SevenNet-0+D3(BJ) (machine-learned potential) gives monoclinic Sc2Sb2Se3Te3 in Cm, No. 8 (remark: without LO-TO splitting) a top zone-centre optical mode of 226 cm-1. PBEsol predicts that trigonal LaIn2N3 in P-3m1, No. 164 has a G_VRH of 63.54 GPa, a Young's modulus (Voigt–Reuss–Hill average) of 167.2 GPa, a c11 of 246.2 GPa, a c12 of 110.6 GPa and a c13 of 97.12 GPa. PBE gives Ta3Nb5N8 in Imm2 a largest Nb–ligand distance in the first coordination shell of 2.233 angstrom. PBE+D3(BJ) predicts that W4S7Se in Pm (-2.4% biaxial strain in the (001) plane) has a mean atomic volume of 17.0 Å^3/atom.